Simulation summary

Compound; System; Theory; Remark; Result
amorphous HfO2 with 6.7 OH groups/nm²; "C atom (in a molecule with no bond to the surface; bonded to H and 2 C; one of 2 alike) of intact adsorbed thiophene, 0.84 nm⁻² coverage"; r²SCAN+rVV10; one small patch, and a learned potential made the glass; "C–H bond length 1.08 Å; shortest C-C bond distance 1.37 Å; upper end of the C–C bond-length range 1.42 Å; height h above the top non-H atom of the adsorbate-free slab -0.1 Å"
hydroxylated α-Al2O3 (0001) facet with bridge-bonded OH at a surface concentration of 15.3/nm²; "C atom (in a molecule with no bond to the surface; bonded to 3 H and Si; one of 6 alike) of intact adsorbed SiMe3(NHSiMe3), 0.73 nm⁻² coverage"; r²SCAN+rVV10; -; "C–H bond length 1.09 Å; C–Si bond length 1.87 Å; height h above the top non-H atom of the adsorbate-free slab 3.0 Å"
(0001)-oriented β-Si3N4 with surface concentrations of 6.0 × 10¹⁴ NH2/cm² and 6.0 × 10¹⁴ NH/cm²; "C atom (in C4H10O2Sb; bonded to 2 H, O and C; one of 2 alike) of the adsorbed product of the step N-H* + Sb(OEt)3 → N-Sb(OEt)2* + EtOH, 0.67 nm⁻² coverage"; r²SCAN+rVV10; the product may have lower forms; "C–H bond length 1.10 Å; C–O bond length 1.43 Å; length of the C–C bond 1.51 Å; height h above the top non-H atom of the adsorbate-free slab 2.0 Å"
Si0.5Ge0.5(100)-(2×1), with one H on each dimer atom; "C atom (in C9H21O3Ti; bonded to H, O and 2 C; one of 3 alike) of the adsorbed product of the step Si-H* + Ti(OiPr)4 → Si-Ti(OiPr)3* + iPrOH, coverage 0.82 per nm²"; r²SCAN+rVV10; "one random arrangement of the alloy; the product may have lower forms"; "C–H bond length 1.10 Å; C–O bond length 1.42 Å; length of the C–C bond 1.52 Å; height h above the top non-H atom of the adsorbate-free slab 3.4 Å"
amorphous SiO2 with 4.1 OH groups/nm²; "C atom (in CH4Si; bonded to 3 H and Si) of the adsorbed product of the step O-H* + O-SiH2Me* → (O)2SiHMe* + H2 (earlier: SiH3Me binds at O-H and loses H as H2), 0.69 nm⁻² coverage"; r²SCAN+rVV10; "one small patch, and a learned potential made the glass; the surface is metastable, as it has a lower form; the product may have lower forms"; "C–H bond length 1.09 Å; C–Si bond length 1.84 Å; height h above the top non-H atom of the adsorbate-free slab 2.0 Å"
hydroxylated wurtzite ZnO(0001), with 5.6 bridging OH per nm²; "C atom (in CH3O; bonded to 3 H and O) of the adsorbed product of the step OH* + MeOH → OMe* + H2O, coverage 0.92 per nm²"; r²SCAN+rVV10; "the slab has an unscreened polarization field; the product may have lower forms"; "C–H bond length 1.10 Å; C–O bond length 1.40 Å; height h above the top non-H atom of the adsorbate-free slab 1.4 Å"
uncovered (110) face of molybdenum; "C atom (in C8H20N2Si; bonded to 2 H, N and C; C-N 1.49 Å, C-C 1.52 Å) of reacted SiH2(NEt2)2 (split into C8H21N2Si (on Mo) and H (on Mo)), 0.65 nm⁻² coverage"; r²SCAN+rVV10; other products may be lower; "C–H bond length 1.09 Å; height h above the top non-H atom of the adsorbate-free slab 3.4 Å"